At the r²SCAN level, FeWN2 [P63/mmc] shows a formation energy per atom of -0.40 eV atom⁻¹.

According to r2SCAN, Reuss's bound at 300 K, Y₃Ge₅ [Fdd2, #43] has a Reuss bulk modulus KR at 300 K (r2SCAN) of 74.3 GPa.

According to r²SCAN, the SnTe₅ (111) surface [P2/m, #10] has a surface energy per unit area of 0.18 J m-2.

At the r²SCAN level, ordered Ga₀.₇₅Al₀.₂₅N [Pm, #6] shows an elongation of the equilibrium crystal shape of 1.37, a flatness of the equilibrium crystal shape of 1.045 and a Wulff area ratio A_{hkl}/A_total for the dominant form of 26 %.